{"compound": "AgCu7", "space_group": "Cmmm", "system": "neutral copper vacancy (site 3 of 3), supercell of 32 atoms, under copper-rich conditions", "method": "AM05", "remark": "doubtful: it includes the strain energy of another functional's geometry", "defect formation energy [eV]": 1.17}
{"compound": "NaZr2AsTe2", "space_group": "R-3m", "system": "neutral tellurium self-interstitial, 24 atoms per supercell, pure elements as reference", "method": "HSE06", "remark": "doubtful: it includes the strain energy of another functional's geometry", "defect formation energy [eV]": 2.20}
{"compound": "GeSiC", "space_group": "P1", "system": "neutral hydrogen interstitial, 48 atoms per supercell, pure elements as reference", "method": "HSE06", "remark": "doubtful: it includes the strain energy of another functional's geometry", "defect formation energy [eV]": 0.19}
{"compound": "Ti2Pd5", "space_group": "P-1", "system": "neutral titanium vacancy, supercell of 28 atoms, under palladium-rich conditions", "method": "PBEsol", "defect formation energy [eV]": 0.90}